Calculated properties

r2SCAN+rVV10 predicts that a free-standing (112) slab of tetragonal (P42/nmc) Hf0.5Zr0.5O2 with 8 cation layers (hkl relative to a 3.6 Å × 3.6 Å × 5.2 Å cell, alternating Hf and Zr cation planes, unpassivated) (remark: not checked against measurements; the film left that phase as it relaxed, and what it became depends on the search) has an average net cation charge from Bader analysis in cation layer 1 from the surface, mean of both surfaces of 2.59 e, an average net cation charge from Bader analysis in cation layer 2 from the surface, mean of both surfaces of 2.66 e, an average net cation charge from Bader analysis in cation layer 3 from the surface, mean of both surfaces of 2.67 e and an average net cation charge from Bader analysis in cation layer 4 from the surface, mean of both surfaces of 2.67 e.

r2SCAN+rVV10 predicts that a free-standing (001) film of 6 cation layers cut from monoclinic (P21/c) HfO2 (with 2 H2O taken up on each face per 26 Å² cell) (remark: not checked against measurements) has an average net cation charge from Bader analysis in cation layer 1 from the surface, mean of both surfaces of 2.65 e, an average net cation charge from Bader analysis in cation layer 2 from the surface, mean of both surfaces of 2.65 e and an average net cation charge from Bader analysis in cation layer 3 from the surface, mean of both surfaces of 2.65 e.